formula & symmetry & theory & D(E_F) [per eV per atom] \\
\hline
HfFeGe & Pnma & DFT (r2SCAN) & 0.27 \\